At the PBEsol level, ordered AgIn0.5Ga0.5 (P4/mmm, no. 123) (remark: doubtful) shows a mean Fermi speed of 11.12 10⁵ m/s.